rutile SnO2 (P42/mnm, #136), Y substituting for Sn (YSn), charge +1, spin 1, about C2v symmetry, nucleus: Sn with 6 O at 2.04 to 2.09 Å, 3.66 Å from the atom with the most spin, mean of 4 alike by DD-PBE0 on HSE06 geometries (remark: the isotropic part lacks core polarization) → isotropic ¹¹⁹Sn hyperfine coupling constant A_iso 9.30 MHz, A_dip(¹¹⁹Sn) (A∥ = A_iso + 2A_dip) -0.59 MHz